Simulation summary

| crystal | case | theory | remark | result |
|---|---|---|---|---|
| α-cristobalite SiO2(101) surface with 4.9 single silanol groups/nm² | reaction Ga-O-H* + Sn(NMe2)4 → Ga-O-Sn(NMe2)3* + HNMe2 (next cycle's ligand exchange; following O-H* + GaMe3 → O-GaMe2* + CH4 and then O-GaMe2* + H2O → O-GaMe(OH)* + CH4 and then O-GaMe(OH)* + H2O → O-Ga(OH)2* + CH4; the grafted Ga is bonded to one O and one OH of the surface), 1.63 nm² cell | HSE06-D3(BJ)//r2SCAN+rVV10 | not checked against measurements; the starting surface has a lower form | E_rxn (non-interacting reactants to non-interacting products) -1.45 eV; reaction energy ΔE_r before product desorption, referenced to the separated reactants -2.59 eV; desorption energy of the gaseous byproduct 1.14 eV |
| MoOCl4* → MoOCl3* + Cl* on Mo(110) already carrying 10.7 × 10¹⁴ O adatoms/cm² | 1.12 nm² cell | rev-vdW-DF2 | this method puts whole depositions too far uphill; the layer rearranges into a higher form than its reference, and a lower one may exist; a pose with a barely broken bond is lower; an adsorbed state may be short-lived; it may split as it lands; a ligand has nearly left the adsorbed molecule; the layer has a lower arrangement that the search missed | ΔE of reaction with adsorbates at infinite separation -1.54 eV |
| bond scission in adsorbed SiBr3I yielding SiBr3* + I* on the Si/Ti-terminated (131) plane of the C54 polymorph of TiSi2 (Miller indices for a < b < c) | - | rev-vdW-DF2 | not checked against measurements; an adsorbate has partly split | ΔE of reaction with adsorbates at infinite separation -1.40 eV |
| GaN(0001), with three F for every four top Ga atoms | etch step *GaF + *N + HF(g) + H2O(g) → *GaF-F + *N-H + H2O(g), where F is shared with Ga (HF splitting its H-F bond over GaF and N, with H2O as the proton's relay), at a site where one N atom starts bonded to Ga at 1.95, Ga at 1.97, Ga at 1.98, Ga at 1.99 Å, 1.05 nm² cell | HSE06-D3(BJ)//r2SCAN+rVV10 | not checked against measurements; other bonds change too; the polar slab has an unscreened field; the product isn't quite the equation's | ΔE from separated reactants to adsorbed products, prior to desorption -1.88 eV |
| the reaction CHNH2* → CHNH* + H* on Al-terminated D023-ZrAl3(110) | - | RPBE//rev-vdW-DF2 | not checked against measurements | ΔE of reaction with adsorbates at infinite separation -0.43 eV |
| (100) ScF3 at the fivefold site | ligand transfer F* + AlCl(CH3)2 → CH3* + AlFCl(CH3), which hands CH3 to a top Sc atom (originally bonded to 5 F; already with 1 CH3 in place of as many F), 1.62 nm² cell | r2SCAN+rVV10 | not checked against measurements; other bonds change too; the product has a lower form | energy of the separated products relative to the separated reactants 1.80 eV; desorption energy of the product molecule 2.30 eV |
| the reaction HN(CH3)2* → N(CH3)2* + H* on Al/Ru-terminated RuAl(110) | - | optB88-vdW//rev-vdW-DF2 | not checked against measurements | ΔE of reaction with adsorbates at infinite separation 0.03 eV |
| Ta(CH3O)4(NH)* → Ta(CH3O)3(NH)* + CH3O* on the N-terminated ε-TaN(10-11) surface | - | RPBE//rev-vdW-DF2 | this method puts whole depositions too far uphill | ΔE of reaction with adsorbates at infinite separation -1.26 eV |
| CHCCHCHCHC(ads) → CHCHCHC(ads) + CHC(ads) on NiSi(010) (Ni–Si termination, axis order b < a < c) | - | r2SCAN+rVV10//rev-vdW-DF2 | not checked against measurements; the surface itself rearranges | ΔE of reaction with adsorbates at infinite separation 0.56 eV |
| SrTiO3 in the amorphous state | reaction Ti-O + H2 → Ti-H + H-O of one molecule with one Ti-O bond, mean over 3 typical bonds | r2SCAN on r2SCAN+rVV10 geometries | the same calculation in r2SCAN+rVV10 missed its lab check on reaction energies; a learned potential made the glass; the search is unsure in glasses with a metal; reducing the cations instead may be far more favourable; at some sites the attacked bond doesn't fully break | reaction energy relative to the gas-phase molecule and the pristine glass (negative = exothermic) 1.23 eV |
| the reaction AlH(CH3)2* → Al(CH3)2* + H* on Al-terminated Al3Ta(110) precovered with 17.9 Ta per nm² | 1.4 nm² cell | optB88-vdW//rev-vdW-DF2 | this method puts whole depositions too far uphill; it may split as it lands | ΔE of reaction with adsorbates at infinite separation -0.50 eV |
| SiBrI2* scission to SiI2* + Br* on Si-terminated ZrSi2 (021) (axis convention c < a < b) | - | r2SCAN+rVV10//rev-vdW-DF2 | not checked against measurements | ΔE of reaction with adsorbates at infinite separation -0.89 eV |